Computed values

Calculations on Mg solute at the fcc Cu Σ3 (111)[1$\bar{1}$0] STGB (coherent twin) (1.51 solute atoms per nm²) with RPBE (remark: the same calculation in r2SCAN missed its lab check; the solute's site lies off the boundary plane) yield a min. E$_{seg}$, E(most stable segregation site) − E(most stable site in bulk Cu) of 0.00 eV.